Computed values

Within PBEsol+SOC, PuGa2 in P6/mmm, no. 191 is found to have a density of states within about 0.4 eV of the Fermi level of 1.741 states/eV per atom, a largest spin moment on one atom of 4.740 μB and a largest orbital moment on one atom, in size of 2.166 μB.
Within DFT-r2SCAN, Al2SbAs in P-3m1 (2 + 2 superlattice) is found to have a density of states within about 0.4 eV of the Fermi level of 0.301 states/eV per atom, a shear modulus (Hill average) of 28.46 GPa, a Young's modulus (Hill average) of 75.98 GPa, a Poisson's ratio (Hill average) of 0.335, a longitudinal speed of sound in a polycrystal of 4.775 km/s and a transverse speed of sound in a polycrystal of 2.380 km/s.
Ta4W2TiAl in P4/mmm, no. 123 (1 + 1 superlattice) was studied in DFT-HSE06, where its density of states within about 0.4 eV of the Fermi level equals 0.652 states/eV per atom, its shear modulus (Hill average) equals 80.80 GPa, its Young's modulus (Hill average) equals 213.5 GPa, its elastic constant C11 equals 321.3 GPa, its elastic constant C12 equals 152.5 GPa and its elastic constant C13 equals 143.0 GPa.
Sc2ZrO in P63/mmc, no. 194 was studied in AM05+U, where its density of states within about 0.4 eV of the Fermi level equals 0.940 states/eV per atom.
RuCoCuGa in P4mm, no. 99 was studied in DFT-HSE06, where its density of states within about 0.4 eV of the Fermi level equals 0.346 states/eV per atom, its spin polarisation near the Fermi level equals -26.89 % and its largest spin moment on one atom equals 1.871 μB.
Ti2AlInN in P2/m, no. 10 (1 + 1 superlattice) was studied in DFT (LDA), where its density of states within about 0.4 eV of the Fermi level equals 0.534 states/eV per atom.
V6RhGa in Pm-3, no. 200 was studied in r2SCAN+rVV10, where its density of states within about 0.4 eV of the Fermi level equals 1.014 states/eV per atom.
Within HISS, Y3Sc3Zn2N2 in R-3m, no. 166 (2 + 2 superlattice) is found to have a density of states within about 0.4 eV of the Fermi level of 0.312 states/eV per atom.